Simulation summary

With LDA, we obtain for AlGa3NSb3 (No. 160) (remark: doubtful: it includes the strain energy of another functional's geometry) a formation enthalpy of 0.0 eV per atom.
Calculations on BaCu2P2Sn (No. 164) with PBEsol yield a formation enthalpy of -0.4 eV per atom.
With MACE-MPA-0 (machine-learned potential), we obtain for VRuNiPt (Pmmm) a formation enthalpy of -0.3 eV per atom.
Calculations on As3Cd2CsMg2 (No. 47) with r2SCAN yield a formation enthalpy of -0.6 eV per atom.